the gas-phase reaction Hf(NMe2)3(OEt) → Hf(NMe2)2(OEt) + NMe2
functional: CCSD(T)//PBE0-D3(BJ)
remark: not checked against measurements
bond dissociation enthalpy (BDE) at 298 K: 393.0 kJ/mol

polar orthorhombic (Pca21) HfO2 with Ba on 3.12% of the cation sites and compensating vacancies on 1.56% of the O sites, (111) film at 0% biaxial strain, one quasi-random Hf31BaO63 cell, single domain, axis 1 the long one and 3 along the polarization as counted from fluorite
functional: r2SCAN
remark: not checked against measurements
d33,f along the film normal: -2.63 pm/V